Q: What does rVV10 give for ordered W0.75Mo0.25S2 [P-6m2] ([0001], [11-20] shear strain component = +3.6%)?
A: The E_strain is 1.027 meV/atom and the shearing stress (τ) is 0.471 GPa.